First-principles data

Q: What does r²SCAN give for monoclinic Bi₂InTe₃SeCl (Cm, No. 8)?
A: The mean electronic relative permittivity is 12.10 and the long-wavelength refractive index (mean over directions) is 3.479.

Task: estimate the SOGGA result for rhombohedral Ba₄As₂HBr (R3̄m, No. 166) (+3% biaxial strain in the (0001) plane).
Answer: mean electronic relative permittivity 6.941 and long-wavelength refractive index (mean over directions) 2.635